Computed values

* clean Rh(111), surface Rh atom (bonded to H and 9 Rh; level with the adsorbate-free surface's top heavy atom; one of 6 alike) beside reacted SiH3Cl (split into ClSi (on Rh) and 3 × H (on Rh)), surface coverage 1.01 nm⁻²: r2SCAN ΔSCF on r2SCAN+rVV10 geometries (remark: its lab check passed, but had no case like this; other products may be lower) binding energy Eb of the rhodium 3d5/2 level with respect to the Fermi energy after calibration to one experimental line 306.83 eV, Rh 3d5/2 binding energy shift relative to the substrate peak -0.39 eV, Rh 3d5/2 initial-state shift vs. the substrate line -0.43 eV, Rh 3d5/2 XPS shift due to final-state effects, measured from the substrate's own peak 0.04 eV